{"formula": "single-layer h-BN (no substrate) with Bi_B next to V_N", "xc": "rev-vdW-DF2", "remark": "depends on the cell's size; not checked against measurements", "pair binding energy for neutral defects (positive = bound) [eV]": 3.63}
{"formula": "two adjacent substitutional P atoms on Se sites within the same Se layer of suspended single-layer 2H-WSe₂", "xc": "rev-vdW-DF2", "remark": "not checked against measurements", "pair binding energy for neutral defects (positive = bound) [eV]": 0.12}